Simulation summary

- orthorhombic Mg₃Y₃Hg₃TlIn₂ (Imm2): PET-MAD-S 1.6 (machine-learned potential) bulk modulus 55 GPa
- cubic Sc₆Al₂O (Fm3̄m): DFT (PBEsol) bulk modulus 84 GPa
- hexagonal HfPdSi (P6̄2m): DFT (PBEsol) bulk modulus 181 GPa
- tetragonal ordered In₀.₅Al₀.₅Po (I4/mcm): DFT (PBEsol) bulk modulus 29 GPa